Computed values

## hexagonal W<sub>3</sub>N in P6<sub>3</sub>22
vdW-DF3-opt2 results
density of states within about 0.2 eV of the Fermi level: 0.543 states/eV per atom

## tetragonal Fe<sub>5</sub>IrSi<sub>2</sub> in P-4m2
vdW-DF-cx results
density of states within about 0.2 eV of the Fermi level: 0.573 states/eV per atom
spin polarisation near the Fermi level: -1.96 %
largest spin moment on one atom: 2.554 μB